Crystal  System  Method  Remark  Ground-state QTAIM charge of W [e]  W Bader charge (core-hole state, incl. hole charge) [e]  Range (max − min) of W 4f7/2 shifts over like atoms in the initial-state approximation [eV]
bare W(110)  surface W atom (bonded to 10 W, and to F of the adsorbate; 0.1 Å above the adsorbate-free surface's top heavy atom; one of 4 alike) beside reacted CF3 (split into CF (on W) and 2 × F (on W)), coverage 0.88 per nm²  r2SCAN on r2SCAN+rVV10 geometries  other products may be lower  0.23  -0.32  0.15